We ran r2SCAN+rVV10 on I-phase Cu2MoS4 and found that its atomic volume is 20.8 Å^3/atom.
We ran r²SCAN on trigonal Li3Pu2Rh4 in P-3m1, no. 164 and found that its degree of elongation of the equilibrium particle shape is 1, its particle flatness (Wulff model) is 1.25, its dominant facet family's share of the equilibrium crystal shape (ECS) area is 22 %, its weighted surface energy of the Wulff shape is 1.175 J m⁻², its energy of formation of a 5 nm nanocrystal is -0.298 eV/atom and its sphericity (Wulff construction) is 0.95.
We ran r2SCAN+rVV10 on tetragonal Al3Nb5 in I4/mcm, no. 140 and found that its formation energy from the elements is -0.30 eV/atom.
We ran PBE0 on Sr2Hf7O16 in R-3 and found that its computed bandgap is 6.91 eV.
When CaZnF4 in I41/a is calculated with a learned potential, on slabs that it relaxed and DFT didn't, the Wulff-averaged surface energy from slabs optimized by a machine learning interatomic potential without DFT relaxation is 0.69 J m⁻², the surface area share of the dominant form in the equilibrium morphology (slabs relaxed by ML potential, not DFT) is 30 %, the equilibrium morphology flatness from MLFF-optimised slabs without DFT re-optimisation is 1.12, the Wulff shape elongation (MLIP-relaxed slabs, no DFT relaxation) is 1 and the ECS sphericity from MLFF-relaxed slabs without DFT relaxation is 0.955.
When the W5Si3-type Si3V5 (112) surface is calculated with r²SCAN, the work function Φ is 3.90 eV.
We ran r²SCAN on tetragonal GeHfS in P4/nmm, no. 129 and found that its shear elastic modulus is 88 GPa and its Young's modulus is 217 GPa.
When tetragonal Cr2NbO6 in P42/mnm, no. 136 is calculated with r²SCAN, the shear elastic modulus is 114 GPa and the Young's modulus is 294 GPa.